Calculated properties

In2BiSb3 (space group P-6m2) by PET-OMat-S (machine-learned potential) (remark: doubtful: the cell and its end members may not have kept one structure) -> mixing enthalpy with respect to P6/mmm InBi2 and P6/mmm InSb2 3.549 meV/atom
tetragonal cadmium indium oxide (CdIn2O4) (space group I41/amd), Ti_Cd center, 1 in 4 by PBEsol -> energy of substitution -2.89 eV
orthorhombic Ga3AlN2P2 (space group Amm2), B_Al center, 1 in 4 by HSE06 (remark: doubtful: it includes the strain energy of another functional's geometry) -> energy of substitution 2.45 eV
trigonal Ta2TiSi3C6 (space group P3m1), neutral Si_Ta center (site 2 of 2), 36-atom cell by HSE06 -> electronic DOS in a window of about ±0.4 eV centered on the Fermi energy 0.205 states/eV per atom